First-principles data

* reduced-density amorphous InGaZnO₄ (ρ = 5.53 g cm⁻³), O atom (neighbours Ga at 1.84 Å (which has 3 O), Zn at 1.94 Å (4 O), Zn at 1.95 Å (4 O), Zn at 2.36 Å (5 O); 3.33 Å from the defect) at an O vacancy (charge 0; the missing O was bonded to 2 Ga and 3 Zn; nearest metals Zn at 1.7 Å, Ga at 1.7 Å, Ga at 2.3 Å, Zn at 2.4 Å and Zn at 2.5 Å), 1 eV broadening, energy scale calibrated to ZnO's measured peak: r2SCAN with a full core hole (remark: such values missed their lab check; a learned potential made the glass) onset energy of the oxygen K-edge NEXAFS spectrum at the 0.25 Mb level 531.89 eV, absorption-weighted mean photon energy ⟨E⟩ at the O K edge from 528 to 548 eV 538.89 eV, O K-edge XAS peak position (1st of 2 peaks) 535.2 eV, O K-edge NEXAFS peak energy (2nd peak out of 2) 538.8 eV